DFT results

According to PET-OMat-S (machine-learned potential), Ca2YLuCo4Ge4 (space group C2/m, monoclinic) (remark: doubtful: the cell and its end members may not have kept one structure) has an enthalpy of mixing ΔH_mix from the P-3m1 end members CaYCo2Ge2 and CaLuCo2Ge2 of 10.15 meV/atom.